Computed values

Within GGA-PBEsol, a neutral vacant tellurium site in SnTe$_2$ [I4$_1$/amd] (Te-rich environment, 24 atoms per supercell) is found to have a defect formation energy of 0.37 eV.

Within WC, the neutral sulfur self-interstitial in Li$_2$S [I4/mmm] ((001) biaxial strain ε = -1%, 48-atom cell, S-rich limit) (remark: doubtful: it includes the strain energy of another functional's geometry) is found to have a defect formation energy of 1.58 eV.

Within MACE-MPA-0+D3(BJ) (machine-learned potential), a neutral vacant oxygen site (site 1 of 2) in SnO$_2$ [Cmmm] ((110) biaxial strain ε = -2.4%, 24-atom cell, O-rich limit) is found to have a defect formation energy of 4.52 eV.

A neutral N vacancy (next to 2 Nb and 4 Ti) in Nb2Ti2CN3 [Cmmm] (32-atom cell, from the pure elements) was studied in GGA-PBEsol, where its defect formation energy equals 2.04 eV.